Task: estimate the PBEsol ΔSCF on r2SCAN geometries result for a Mo atom (bonded to 1 H at 1.81 Å and 10 Mo at 2.61 to 3.28 Å; bonded to the added H; in the electrode's outer plane) at interstitial H (1.6 Å into the monoclinic HfO2(010) from the electrode's outer plane) in a stack of monoclinic HfO2(010) sandwiched between Mo(110) electrodes with 5.6 additional O atoms/nm² (remark: atoms' shifts narrowly missed their lab check; one small model of the interface).
Answer: change in the same atom's Mo 3d binding energy on introducing the defect 0.07 eV, Mo 3d initial-state shift referenced to the same atom without the defect 0.01 eV and final-state contribution to the Mo 3d core-level shift relative to the same atom without the defect 0.06 eV

Q: What does HSE06 ΔSCF on r2SCAN geometries give for the Mo_In–N_O pair in bixbyite indium sesquioxide (charge +2, on the In site with 6 O at 2.13 to 2.23 Å, atom: Mo with 1 N at 1.75 Å and 5 O at 1.90 to 2.35 Å, part of the defect) (remark: such values missed their lab check, which had only other elements)?
A: The Mo 3d XPS chemical shift vs. Mo on the In site (q = +3) is -1.45 eV.